Computed values

Q: What does PBEsol give for a silver atom occupying a nickel lattice site (site 2 of 2) in Co3Ni4 [I4/mmm] (12.5% Ag-doped)?
A: The D(E) averaged from about 0.4 eV below to about 0.4 eV above E_F is 1.160 states/eV per atom, the DOS spin polarization near E_F is -65.10 %, the net μ_spin per cell is 14.23 μ_B and the highest spin moment of any atom is 1.740 μ_B.

Q: What does vdW-DF2 give for a nitrogen atom occupying an oxygen lattice site (next to 2 Ta) in Ba3ScTa2O9 [P-3m1] (substitution level 1/18)?
A: The D(E) averaged from about 0.4 eV below to about 0.4 eV above E_F is 0.175 states/eV per atom.

Task: estimate the PBEsol result for a tantalum atom occupying a niobium lattice site (site 2 of 6) in Nb6WCN6 [P3m1] (16.7% Ta-doped).
Answer: D(E) averaged from about 0.4 eV below to about 0.4 eV above E_F 0.158 states/eV per atom

Q: What does r²SCAN+rVV10 give for a neutral vacancy on the copper sublattice in Y2Ni4CuP3 [P-4m2] (40 atoms per supercell)?
A: The D(E) averaged from about 0.4 eV below to about 0.4 eV above E_F is 0.493 states/eV per atom.